* hexagonal Be5Zr (P6/mmm, #191), structure optimized with r2SCAN: HSE06 + Boltzmann transport with a constant mean free path (remark: the same calculation in r2SCAN missed its lab check) ordinary weak-field Hall coefficient at 295 K (negative if electron-like) (field along a) 6.07 ×10⁻¹⁰ m³/C, ordinary weak-field Hall coefficient at 295 K (negative if electron-like) (field along c) 8.40 ×10⁻¹⁰ m³/C, ordinary weak-field Hall coefficient at 295 K (negative if electron-like) (averaged over directions) 6.85 ×10⁻¹⁰ m³/C
* Al(C2H5)I* → Al(C2H5)* + I* on the Al-terminated θ-CuAl2(001) surface: optB88-vdW//rev-vdW-DF2 (remark: this method puts whole depositions too far uphill) reaction energy (each species adsorbed separately) 0.30 eV
* β-silicon nitride, native silicon interstitial (Si_{i}), total magnetic moment 0 μB for q = -2 and 1 μB for q = -3: r²SCAN (remark: this method missed its lab check) transition level above valence band (-2/-3) 4.25 eV, transition level below conduction band (-2/-3) 0.74 eV
* Ru(0001) (clean surface), surface Ru atom (bonded to 9 Ru, and to S of the adsorbate; level with the adsorbate-free surface's top heavy atom) beside intact adsorbed thiophene, adsorption density 0.99 nm⁻²: r2SCAN on r2SCAN+rVV10 geometries (remark: at best metastable, as a reacted form is lower) Bader charge of Ru (ground state) 0.04 e, Bader charge of Ru (with the core hole, counting its charge) -0.25 e
* single GeSe sheet adopting the SnS crystal structure, ε_biaxial = +2%, homogeneous +P to −P switching, clamped cell: LDA (remark: not checked against measurements) switching barrier 31.99 meV per 4-atom cell
* fluorinated rutile SnO2(110), with 9.3 F per nm², reaction Sn* + 4 F* + 3 Sn(acac)2(g) → Sn vacancy + SnF(acac)3(g) + 3 SnF(acac)(g) at a top Sn atom (originally bonded to 5 O and 1 F), 1.29 nm² cell: r2SCAN+rVV10 (remark: this method missed its lab check on which materials etch; sensitive to the slab's thickness) overall reaction energy per atom removed 4.91 eV
* amorphous SiO2 surface bearing 4.1 OH per square nanometre, etch step (*O)2SiF2 + HF(g) → (*O)SiF3 + *OH (HF breaking the Si-O back bond), Si site, starting bonds (Å): F 1.58, F 1.58, O 1.59, O 1.61, cell 1.45 nm²: RPBE//r2SCAN+rVV10 (remark: r2SCAN+rVV10 missed its lab check on barriers; one patch of a glass that a learned potential made; one site of one small amorphous model; the surface is metastable, as it has a lower form) activation barrier (from the adsorbed state) 0.64 eV, transition-state energy (relative to the separated reactants) 0.84 eV, reverse barrier 0.92 eV, overall barrier (largest rise from any state to a later one) 0.84 eV
* reaction SiClI2(a) → SiClI(a) + I(a) on IrSi(011), Si termination, b < a < c axis convention: optB88-vdW//rev-vdW-DF2 (remark: not checked against measurements) reaction energy (each species adsorbed separately) -0.70 eV